AgSeO₃ (P2₁/m, no. 11), freestanding sheet, 1 layer by HSE06+D3(BJ) → density of states within about 0.2 eV of the Fermi level 0.290 states/eV per atom
NdCo₂As₂(101) slab (I4/mmm, no. 139), 7.4 Å film by DFT (PBEsol) → density of states within about 0.2 eV of the Fermi level 3.584 states/eV per atom, spin polarisation near the Fermi level 85.36 %, largest spin moment on one atom 3.175 μB
MoCuAl₄(101) slab (P4/mmm, no. 123), 10.1 Å film by vdW-DF3-opt1 → density of states within about 0.2 eV of the Fermi level 0.657 states/eV per atom
VPd3Cu2 (P4/mmm) by rMS-RPBEl → density of states within about 0.2 eV of the Fermi level 0.755 states/eV per atom
YNiGa (Pnma), (010) surface, 8.5 Å film by optB86b-vdW → density of states within about 0.2 eV of the Fermi level 0.711 states/eV per atom
CrRh₂, film with its surfaces parallel to the (001) planes, about 11 Å thick, with V for the outermost Cr by DFT (PBEsol) → density of states within about 0.2 eV of the Fermi level 0.883 states/eV per atom
NbWAl₆(010) slab (C2/m, no. 12), 9.7 Å film by AM05 → density of states within about 0.2 eV of the Fermi level 0.319 states/eV per atom
TiWNi₂Si₂(010) slab (P2₁/m, no. 11), 3.6 Å film by GAM → density of states within about 0.2 eV of the Fermi level 0.889 states/eV per atom
CaY₂Ru(110) slab (P4/mmm, no. 123), 12.0 Å film by r2SCAN+rVV10 (remark: doubtful) → density of states within about 0.2 eV of the Fermi level 0.878 states/eV per atom
Ni₂InGa₂(10-10) slab (P-3m1, no. 164), 11.0 Å film by DFT (PBEsol) → density of states within about 0.2 eV of the Fermi level 0.462 states/eV per atom
Ag₈As(100) slab (I4/mmm, no. 139), 13.0 Å film by r2SCAN+SOC → density of states within about 0.2 eV of the Fermi level 0.340 states/eV per atom
Au3InSbBi (P21/m), (001) surface, 8.8 Å film by HLE17 → density of states within about 0.2 eV of the Fermi level 0.413 states/eV per atom
Ni6SnSe2 (I4mm), (100) surface, 3.6 Å film by DFT (r2SCAN) → density of states within about 0.2 eV of the Fermi level 1.122 states/eV per atom
Sc₂TaNbGe₂, film with its surfaces parallel to the (001) planes, about 15 Å thick by DFT (r2SCAN) → density of states within about 0.2 eV of the Fermi level 0.817 states/eV per atom
YScGa (P4/nmm, no. 129) by DFT-LDA → density of states within about 0.2 eV of the Fermi level 1.608 states/eV per atom
Cr₄N(010) slab (Fdd2, no. 43), 9.2 Å film by DFT (PBEsol) → density of states within about 0.2 eV of the Fermi level 1.008 states/eV per atom
TaWMo2 (P4/mmm) by r2SCAN+SOC → density of states within about 0.2 eV of the Fermi level 0.444 states/eV per atom, mean Fermi velocity 6.860 10⁵ m/s
Zr₅RuCo₄ (P4/mmm, no. 123) by r2SCAN+rVV10 → density of states within about 0.2 eV of the Fermi level 0.516 states/eV per atom, spin polarisation near the Fermi level 59.29 %, largest spin moment on one atom 1.484 μB
AuIn, film with its surfaces parallel to the (001) planes, about 13 Å thick, with Ag for the outermost In by DFT (PBEsol) → density of states within about 0.2 eV of the Fermi level 0.339 states/eV per atom
BaPd₂Sn₂(100) slab (P4/nmm, no. 129), 4.7 Å film by DFT (r2SCAN) → density of states within about 0.2 eV of the Fermi level 0.595 states/eV per atom
CaMnIrGe₂(100) slab (I-4m2, no. 119), 6.0 Å film by hybrid DFT (HSE06) → density of states within about 0.2 eV of the Fermi level 0.301 states/eV per atom, spin polarisation near the Fermi level 0.14 %, largest spin moment on one atom 4.066 μB
Fe₄Ir, film with its surfaces parallel to the (110) planes, about 9 Å thick ({310} on the underlying cubic axes), with Ru for the outermost Fe by DFT (r2SCAN) → density of states within about 0.2 eV of the Fermi level 0.693 states/eV per atom, spin polarisation near the Fermi level -0.25 %, largest spin moment on one atom 3.240 μB
Y₃ZnGa₂(110) slab (P4/mmm, no. 123), 7.4 Å film by hybrid DFT (HSE06) (remark: doubtful: the cell's symmetry or starting geometry may have kept it from a lower structure) → density of states within about 0.2 eV of the Fermi level 0.611 states/eV per atom
CuAu5Sn4, (110) film, about 12 Å thick, with In for the outermost Sn by vdW-DF2 → density of states within about 0.2 eV of the Fermi level 0.399 states/eV per atom